CuScTe2 (R3m, No. 160); HSE06 hybrid DFT; calculated least direct gap 1.43 eV; calculated band gap with spin-orbit coupling 0.40 eV; calculated least direct gap with spin-orbit coupling 1.15 eV
BeSnCl4 (Pmn21); HSE06 hybrid DFT; calculated least direct gap 4.07 eV; calculated band gap with spin-orbit coupling 3.75 eV; calculated least direct gap with spin-orbit coupling 3.93 eV
Nd3FeGaSe7 (P63, No. 173); HSE06 hybrid DFT (remark: 4f levels left out); calculated least direct gap 2.49 eV
NpS2 (Fm-3m); HSE06 hybrid DFT; calculated least direct gap 2.39 eV
2H-vanadium diselenide (P63/mmc, No. 194); HSE06 hybrid DFT; calculated least direct gap 0.89 eV
Na3AgPu2S6 (C2/m, No. 12); HSE06 hybrid DFT; calculated least direct gap 1.35 eV
CaSnI (R-3m, No. 166); HSE06 hybrid DFT; calculated least direct gap 1.35 eV; calculated band gap with spin-orbit coupling 0.84 eV; calculated least direct gap with spin-orbit coupling 1.22 eV
KNa3Pa2S6 (C2/m, No. 12); HSE06 hybrid DFT; calculated least direct gap 2.06 eV
NdV2O6(IO3) (Pbcm); HSE06 hybrid DFT (remark: 4f levels left out); calculated least direct gap 3.94 eV; calculated band gap with spin-orbit coupling 3.90 eV; calculated least direct gap with spin-orbit coupling 3.94 eV
kesterite-type Ag2ZnGeSe4; HSE06 hybrid DFT; calculated least direct gap 1.26 eV; calculated band gap with spin-orbit coupling 1.22 eV
Sm2Mo4O15 (P-1, No. 2); HSE06 hybrid DFT (remark: 4f levels left out); calculated least direct gap 3.88 eV
Li3Pm2DyS6 (C2/m, No. 12); HSE06 hybrid DFT (remark: 4f levels left out); calculated least direct gap 3.19 eV
Mg3IO6 (R-3, No. 148); HSE06 hybrid DFT; calculated least direct gap 2.79 eV; calculated band gap with spin-orbit coupling 2.39 eV; calculated least direct gap with spin-orbit coupling 2.79 eV
CaMgSbI (R-3m); HSE06 hybrid DFT; calculated least direct gap 2.75 eV; calculated band gap with spin-orbit coupling 1.85 eV; calculated least direct gap with spin-orbit coupling 2.53 eV
MgCN2 (Pnma); HSE06 hybrid DFT; calculated least direct gap 5.72 eV; calculated band gap with spin-orbit coupling 5.72 eV
Cs2Hg3Se4 (Ibam, No. 72); HSE06 hybrid DFT; calculated least direct gap 2.26 eV; calculated band gap with spin-orbit coupling 2.19 eV; calculated least direct gap with spin-orbit coupling 2.19 eV; vs lab value: band gap 2.6 eV
C10H10CrO5S (P-1, No. 2); r2SCAN+rVV10; calculated least direct gap 2.41 eV
Na2CuInF7 (Pnma, No. 62); HSE06 hybrid DFT; calculated least direct gap 4.80 eV
SrCeV2O8 (I-4m2, No. 119); HSE06 hybrid DFT; calculated least direct gap 3.08 eV; calculated band gap with spin-orbit coupling 2.93 eV; calculated least direct gap with spin-orbit coupling 2.93 eV
V6O5F19 (Cm, No. 8); HSE06 hybrid DFT; calculated least direct gap 3.58 eV
YCuSe2 (P-421m, No. 113); HSE06 hybrid DFT; calculated least direct gap 2.01 eV; calculated band gap with spin-orbit coupling 2.01 eV
C32H30Cl2N6Pd (C2, No. 5); HSE06 hybrid DFT; calculated least direct gap 4.42 eV; calculated band gap with spin-orbit coupling 4.36 eV
Cs2RbPuF6 (Fm-3m, No. 225); HSE06 hybrid DFT; calculated least direct gap 3.21 eV
Ca3Si9B36C (R3m, No. 160); HSE06 hybrid DFT; calculated least direct gap 2.66 eV; calculated band gap with spin-orbit coupling 2.42 eV
CeUH2Br4 (P-6m2, No. 187); HSE06 hybrid DFT; calculated least direct gap 2.41 eV
WSe6AtCl6 (P-1, No. 2); HSE06 hybrid DFT; calculated least direct gap 1.32 eV
YNbRh2Bi2 (Pmn21); HSE06 hybrid DFT; calculated least direct gap 1.18 eV; calculated band gap with spin-orbit coupling 0.93 eV; calculated least direct gap with spin-orbit coupling 1.14 eV
C10H20MgO12 (P-1, No. 2); HSE06 hybrid DFT; calculated least direct gap 4.25 eV; calculated band gap with spin-orbit coupling 4.25 eV
AgAuC4S4O12F12 (C2/c); r2SCAN+rVV10; calculated least direct gap 0.78 eV; calculated band gap with spin-orbit coupling 0.72 eV
ReO3-type aluminium fluoride; GW (G0W0@r2SCAN); calculated least direct gap 14.24 eV; quasiparticle weight at valence top 0.85; quasiparticle weight at conduction bottom 0.91; vs lab value: AlF3 (R-3c): band gap 11.0 eV (approximate value)
LiTaCl6 (P-31m, No. 162); HSE06 hybrid DFT; calculated least direct gap 3.78 eV; calculated band gap with spin-orbit coupling 3.72 eV; calculated least direct gap with spin-orbit coupling 3.75 eV
La2ThPN5 (I4/mcm, No. 140); HSE06 hybrid DFT; calculated least direct gap 2.24 eV; calculated band gap with spin-orbit coupling 2.06 eV; calculated least direct gap with spin-orbit coupling 2.18 eV